DFT results

| Compound | Symmetry | Case | Theory | Remark | Result |
|---|---|---|---|---|---|
| alpha-Al₂O₃ | - | carbon–gallium complex (C_O–Ga_Al) | HSE06 | - | association energy ((C_O-Ga_Al)× formed from C_O× + Ga_Al×, positive = bound) 0.30 eV |
| HfO2 | Pca21 | Sc on Hf's site next to Ta on Hf's site | HSE06 | some electrons of Sc_Hf–Ta_Hf(-6) may be the host's own; Sc_Hf–Ta_Hf(-6) may not be converged; some electrons of Ta_Hf(-5) may be the host's own; Ta_Hf(-5) may not be converged | association energy ((Sc_Hf-Ta_Hf)′′′′′′ formed from Sc_Hf′ + Ta_Hf′′′′′, positive = bound) -0.68 eV |
| 4H-SiC | #186 | gallium–titanium complex (Ga_Si–Ti_Si) | HSE06 | - | association energy ((Ga_Si-Ti_Si)× formed from Ga_Si× + Ti_Si×, positive = bound) 0.03 eV; association energy ((Ga_Si-Ti_Si)′ formed from Ga_Si′ + Ti_Si×, positive = bound) 0.07 eV |
| wurtzite BeO | - | vacancy–vacancy complex (V_Be–V_Be) | PBE0 | v_Be–v_Be(-3) may not be converged; v_Be–v_Be can rearrange into a lower defect | association energy ((V_Be-V_Be)′′′ formed from V_Be′′ + V_Be′, positive = bound) -0.42 eV |
| hexagonal La2O3 | P-3m1 | Y on La's site next to interstitial H | PBE0 | - | association energy ((Y_La-Hᵢ)• formed from Y_La× + Hᵢ•, positive = bound) 0.25 eV; association energy ((Y_La-Hᵢ)′ formed from Y_La× + Hᵢ′, positive = bound) 0.10 eV |
| HfZrO4 | Pc | Al on Zr's site next to Al on Zr's site, an ordered alloy | HSE06 | - | association energy ((Al_Zr-Al_Zr)′′ formed from Al_Zr′ + Al_Zr′, positive = bound) 0.15 eV |
| monoclinic ZrO2 | P21/c | F on O's site next to Sc on Zr's site | PBE0 | - | association energy ((F_O-Sc_Zr)• formed from F_O• + Sc_Zr×, positive = bound) 0.18 eV; association energy ((F_O-Sc_Zr)× formed from F_O• + Sc_Zr′, positive = bound) 0.47 eV |
| α-quartz SiO₂ | #154 | aluminum–magnesium complex (Al_Si–Mg_Si) | PBE0 | the host may rearrange around Al_Si–Mg_Si(0); the host may rearrange around Mg_Si(0) | association energy ((Al_Si-Mg_Si)× formed from Al_Si× + Mg_Si×, positive = bound) 1.99 eV |